Calculated properties

## corundum (Al₂O₃), (Ca_{Al} + C_{Al}) complex, -3 charge state, S = 1/2, symmetry close to C1
HSE06 results
net unpaired spin on all aluminum atoms combined: 0.04 electrons
net unpaired spin on all carbon atoms combined: 0.74 electrons
net unpaired spin on all calcium atoms combined: 0.00 electrons
net unpaired spin on all oxygen atoms combined: 0.22 electrons

## O vacancy with 2 H atoms added near the interface between SiO₂ and the polar faces of GaN, a-SiO₂/GaN(0001) Ga-face, interface 1, 0.7 Å into the a-SiO₂
r²SCAN results
remark: one site in one model; not checked against measurements
defect passivation energy with a reservoir of H₂ molecules and a mid-gap Fermi level in GaN (negative for an exothermic reaction): -1.45 eV